r2SCAN on r2SCAN+rVV10 geometries gives a surface Hf atom (bonded to 4 F and 4 O; 2.2 Å below the adsorbate-free surface's top heavy atom) beside reacted AlMe3 (split into CH3Al (on F) and C2H6 (with no bond to the surface)) on fluorinated m-HfO2(-111) slab with 18.3 F atoms per nm² of surface (surface coverage 0.76 nm⁻²) (remark: the surface is metastable, as it has a lower form; other products may be lower) a Bader charge of Hf (ground state) of 2.74 e.